First-principles data

HSE06 gives Zr2InAl (P4/mmm) (remark: doubtful: the average over energy may be far from the value at the Fermi level itself, and can even change the other way) a density of states within about 0.4 eV of the Fermi level of 0.519 states/eV per atom.